Simulation summary

[r2SCAN+rVV10] monolayer PtTeSe stacked on monolayer PtS2: binding energy = 15.1 meV/Å², spacing = 3.35 Å, interface dipole = 0.0293 eV
[r²SCAN] HP3-SiS2, (110) facet: surface energy = 0.67 J/m²